{"formula": "HfTi₂N₂", "sg": "Immm, No. 71", "case": "(100)-oriented surface, 9.3 Å thick film", "xc": "SOGGA", "remark": "doubtful: it includes the strain energy of another functional's geometry", "surface energy σ [J/m²]": 3.2}
{"formula": "BaSr₂In₃", "sg": "P4/mmm, No. 123", "case": "(110)-oriented surface, 8.6 Å thick film", "xc": "HSE12s", "remark": "doubtful: it includes the strain energy of another functional's geometry", "surface energy σ [J/m²]": 0.5}
{"formula": "NiGeO₃", "sg": "R3̄, No. 148", "case": "(0001)-oriented surface, 13.6 Å thick film", "xc": "r²SCAN", "surface energy σ [J/m²]": 1.0}
{"formula": "W2Mo", "sg": "Cmcm", "case": "(001) surface, 8.9 Å film", "xc": "LDA (VWN)", "remark": "doubtful: it includes the strain energy of another functional's geometry", "surface energy σ [J/m²]": 3.5}
{"formula": "La2OS2", "sg": "Cmc21", "case": "(010) surface, 22.9 Å film", "xc": "PBEsol+D3", "remark": "doubtful: it includes the strain energy of another functional's geometry", "surface energy σ [J/m²]": 1.1}
{"formula": "ordered In₀.₄Al₀.₆Sb", "sg": "Imm2, No. 44", "case": "(010)-oriented surface, 11.1 Å thick film", "xc": "sX-LDA", "remark": "doubtful: it includes the strain energy of another functional's geometry", "surface energy σ [J/m²]": 0.6}
{"formula": "VPd₅", "sg": "Cmmm, No. 65", "case": "(010)-oriented surface, 17.1 Å thick film", "xc": "PET-OMat-S (machine-learned potential)", "surface energy σ [J/m²]": 1.4}
{"formula": "CrPd8", "sg": "I4/mmm", "case": "(100) surface, 8.2 Å film", "xc": "HSE03", "remark": "not the ground state; doubtful: it includes the strain energy of another functional's geometry", "surface energy σ [J/m²]": 1.6}
{"formula": "Ca₃MgIn", "sg": "Cmcm, No. 63", "case": "(001)-oriented surface, 10.9 Å thick film", "xc": "GGA-PBEsol", "surface energy σ [J/m²]": 0.6}
{"formula": "Pd₆Al₅", "sg": "Immm, No. 71", "case": "(001)-oriented surface, 6.4 Å thick film", "xc": "r²SCAN", "surface energy σ [J/m²]": 1.3}
{"formula": "Ba₂O", "sg": "P4/nmm, No. 129", "case": "(100)-oriented surface, 12.6 Å thick film", "xc": "HSE", "remark": "doubtful: it includes the strain energy of another functional's geometry", "surface energy σ [J/m²]": 0.3}
{"formula": "Mn2ZrGe2", "sg": "I4/mmm", "case": "(100) surface, 7.5 Å film", "xc": "GGA-PBEsol", "surface energy σ [J/m²]": 2.2}